unpassivated silicon (100) in the p(2×2) tilted-dimer structure, Ga atom (bonded to 3 Cl, and to Si of the surface) of intact adsorbed GaCl3, adsorbed at an areal density of 0.85/nm²; HSE06 ΔSCF on r2SCAN+rVV10 geometries (remark: its lab check passed, but had no case like this; partly dissociated, with a bond stretched by over 18%; its calibration, in a metal, may not carry over; at best metastable, as a reacted form is lower; less sure, as electrons probably drifted into a level that the hole pulls down); Ga 2p3/2 core-level binding energy (CLBE, from the surface's pre-adsorption vacuum level, aligned to one measured peak): 1123.55 eV
OH-terminated amorphous InGaZnO₄ (6.9 OH nm⁻²), surface Ga atom (bonded to 5 O; 4.4 Å below the adsorbate-free surface's top heavy atom) beside intact adsorbed Si2Cl6, adsorbed at an areal density of 0.86/nm²; PBEsol ΔSCF on r2SCAN+rVV10 geometries (remark: its lab check passed, but had no case like this; one small patch, and a learned potential made the glass; the surface is metastable, as it has a lower form; its calibration, in a metal, may not carry over; at best metastable, as a reacted form is lower; a bond of the surface opens); Ga 2p3/2 core-level binding energy (CLBE, from the surface's pre-adsorption vacuum level, aligned to one measured peak): 1121.44 eV
bare GaAs(110), surface Ga atom (bonded to 3 As, and to O of the adsorbate; 0.5 Å below the adsorbate-free surface's top heavy atom; one of 2 alike) beside intact adsorbed MoO2Cl2, coverage 0.74 per nm²; PBEsol ΔSCF on r2SCAN+rVV10 geometries (remark: its lab check passed, but had no case like this; its calibration, in a metal, may not carry over); Ga 2p3/2 core-level binding energy (CLBE, from the surface's pre-adsorption vacuum level, aligned to one measured peak): 1121.75 eV
GaN(0001), with three Cl for every four top Ga atoms, surface Ga atom (bonded to 3 N and Cl; 2.1 Å below the surface's top heavy atom; one of 12 alike); r2SCAN ΔSCF on r2SCAN+rVV10 geometries (remark: its lab check passed, but had no case like this; the slab has an unscreened polarization field; its calibration, in a metal, may not carry over); Ga 2p3/2 ionization potential (IP, relative to vacuum, aligned to one experimental line): 1123.91 eV